Computed values

formula & space group & functional & mean atomic volume [Å³/atom] \\
\hline
SrZn2F6 & P-31m, No. 162 & optB88-vdW & 14.4 \\